Within r2SCAN, Na₅Ca₂(110) in I4/mmm is found to have a surface energy of 0.31 J/m2.

K₂TiHF₇(012) in P2₁/m was studied in r2SCAN+U+rVV10, where its surface energy equals 0.30 J/m2.

Within r2SCAN+rVV10, CdIn₄P₄Se(112̄6) in R3m is found to have a surface energy of 0.88 J/m2.

Within r2SCAN, the (213) surface of AgCu2AsTe4 in I-4 is found to have a surface energy of 0.29 J/m2.

Within r2SCAN, Cd₂P₂O₇(010) in P1̄ is found to have a surface energy of 0.57 J/m2.

WRe₃(0001) in P6̄m2 was studied in r2SCAN, where its surface energy equals 2.80 J/m2.

The (010) surface of Ag2CdGeTe3Se in Cm was studied in r2SCAN+rVV10 (remark: perhaps lowered by a distortion), where its surface energy equals 0.49 J/m2.

Ca₂Ga₃Ge(001) in Pmm2 was studied in r2SCAN, where its surface energy equals 0.88 J/m2.

Within r2SCAN, LaOsGe₃(001) in I4mm is found to have a surface energy of 1.23 J/m2.

Within r2SCAN, Ta₃SiN₂(101̄1) in P6₃/mmc is found to have a surface energy of 1.46 J/m2.

MgCdO₂(101̄4) in R3̄m was studied in r2SCAN, where its surface energy equals 0.84 J/m2.

Tb₂Co₃Ge₅(101) in Ibam was studied in PBEsol, where its surface energy equals 1.32 J/m2.